Simulation summary

crystal & space group & case & functional & remark & result \\
\hline
Ag1 Ba1 Pd1 Zn1 & - & (11-20)-oriented slab, thickness ≈ 9 Å, Cu substituted for the outermost Ag & HSE & - & calculated VBM–CBM gap 0.0 eV \\
tau-boride Co$_{20}$Al$_3$B$_6$ & - & point defect $\mathrm{Se_{B}}$, on 1 of 6 sublattice sites & r²SCAN & - & density of electronic states g(E) within roughly 0.4 eV on either side of the Fermi level 0.825 states/eV per atom; electron spin polarization in an energy window around E$_F$ -54.17 %; largest on-site spin moment 1.640 μB \\
monoclinic F8 Ge1 Sn1 Zr1 & Cm, monoclinic & - & r2SCAN+rVV10 & - & m$_h$* (harmonic average over directions) 1.433 m_e \\
monoclinic Hg2 Mg1 Te3 & Cc, monoclinic & (010) slab, 13.7 Å thick film & HSE & - & ionization potential 5.6 eV \\
triclinic ordered W$_{0.75}$Mo$_{0.25}$S$_{1.25}$Te$_{0.75}$ & P1, triclinic & point defect $\mathrm{Sb_{S}}$ (site 4 of 5), on 1 of 10 sublattice sites & optB86b-vdW & doubtful: it includes the strain energy of another functional's geometry & substitutional energy 2.4 eV \\
orthorhombic Ca3 N3 Nb1 & Cmcm, orthorhombic & - & HSE & - & calculated widest DOS gap near the Fermi level E$_F$ 1.250 eV; calculated energy separation between the highest filled and lowest empty states 1.250 eV \\
Li3Zn5Ag6 & Amm2 & - & vdW-DF3-opt1 & - & density of electronic states g(E) within roughly 0.4 eV on either side of the Fermi level 0.289 states/eV per atom \\
TaRu & P4/mmm & - & GGA-PBEsol & - & density of electronic states g(E) within roughly 0.4 eV on either side of the Fermi level 0.954 states/eV per atom \\